First-principles data

* 2H-MoS2 (P63/mmc), interstitial Cr: DD-RSH-CAM (remark: this charge state isn't settled) distance from the Cr atom to its nearest neighbour, S (charge +2) 2.45 Å, distance from the Cr atom to its nearest neighbour, S (charge +1) 2.48 Å, distance from the Cr atom to its nearest neighbour, S (charge -2) 2.47 Å